First-principles data

Zn3S2Te (space group P3m1, #156), -2% equibiaxial strain in (0001) by PET-OMAD-S (machine-learned potential) => average volume per atom 21.4 Å^3/atom